First-principles data

At the hybrid DFT (HSE06) level, a HfNb2Mo8(001) slab in C2/m (t_film = 6.9 Å) shows a calculated band-gap energy of 0.00 eV.

At the DFT-PBEsol level, a SrPd2Sb2(100) slab in P4/nmm (t_film = 9.3 Å) shows a calculated band-gap energy of 0.00 eV. Experimentally, bulk SrPd2Sb2 (CaBe2Ge2 type, P4/nmm) has a band gap of 0 eV (a metal, no gap).

According to DFT (LDA), VOF3 in Cmc21 has a calculated band-gap energy of 3.59 eV.

At the HISS+SOC level, an AgCuO2(001) slab in P21/c (t_film = 7.2 Å) shows a calculated band-gap energy of 0.00 eV.

According to HISS, TiTa2Ru5Al2 in P4/mmm has a calculated band-gap energy of 0.00 eV.

At the hybrid DFT (HSE06) level, a CaScNi2Al4(010) slab in Amm2 (t_film = 4.0 Å) shows a calculated band-gap energy of 0.00 eV.

At the HSEsol level, the (101) surface of Rh3Si in I4/mcm (10.8 Å film) shows a calculated band-gap energy of 0.00 eV.

At the DFT-PBEsol level, a CaRhP(110) slab in I41md (t_film = 10.2 Å) shows a calculated band-gap energy of 0.00 eV.

According to hybrid DFT (HSE06), a V2AlN(11-20) slab in R-3m (t_film = 5.7 Å) has a calculated band-gap energy of 0.00 eV.

At the hybrid DFT (HSE06) level, an Au5In2(100) slab in C2/c (t_film = 13.1 Å) shows a calculated band-gap energy of 0.00 eV.

At the hybrid DFT (HSE06) level, a Ti3Al7(110) slab in C2/m (t_film = 15.0 Å) shows a calculated band-gap energy of 0.00 eV.

At the r²SCAN50 level, RbLiSnBrCl5 in P1 shows a calculated band-gap energy of 6.89 eV.

According to r²SCAN+rVV10, Mn2ClI5 in Amm2 has a calculated band-gap energy of 0.00 eV.

At the hybrid DFT (HSE06) level, a CaPdCuZn(11-20) slab in R3m (t_film = 4.3 Å) shows a calculated band-gap energy of 0.00 eV.

At the DFT (r2SCAN) level, a (10-10)-cut slab of Y3PdAl3Si2 (~12 Å thick, indexed on the ordered crystal's axes, outermost Y replaced by La) shows a calculated band-gap energy of 0.00 eV.

At the hybrid DFT (HSE06) level, a B5P2AsSb2(100) slab in C2 (t_film = 11.5 Å) shows a calculated band-gap energy of 0.84 eV.

According to optB88-vdW, an In2Al3P5(11-20) slab in R3m (t_film = 6.0 Å) has a calculated band-gap energy of 0.71 eV.

According to mBJ, NiC2N2SeS in Cm has a calculated band-gap energy of 2.16 eV.

At the HISS+SOC level, a Cd2Zn2Se3Te(11-20) slab in R3m (t_film = 6.3 Å) shows a calculated band-gap energy of 2.60 eV.

At the DFT (r2SCAN) level, Na3CuHg2Ge2S8 in C2 shows a calculated band-gap energy of 0.74 eV.

At the hybrid DFT (HSE06) level, a SrHfP2(11-20) slab in R3m (t_film = 7.6 Å) shows a calculated band-gap energy of 0.86 eV.

According to hybrid DFT (HSE06), a Mg2Y(001) slab in I41/amd (t_film = 20.6 Å) has a calculated band-gap energy of 0.00 eV.

According to hybrid DFT (HSE06), TaNb2WMo4 in P2/m has a calculated band-gap energy of 0.00 eV.

At the hybrid DFT (HSE06) level, the (11-20) surface of Zn2InSb2 in P-3m1 (8.6 Å film) shows a calculated band-gap energy of 0.00 eV.